First-principles data

The point defect B(i) in orthorhombic Sb2S3 was studied in r2SCAN+rVV10, where its distance from the B atom to its nearest neighbour, S (charge +3) equals 1.92 Å, its distance from the B atom to its nearest neighbour, S (charge +1) equals 1.90 Å and its distance from the B atom to its nearest neighbour, S (charge -1) equals 1.87 Å.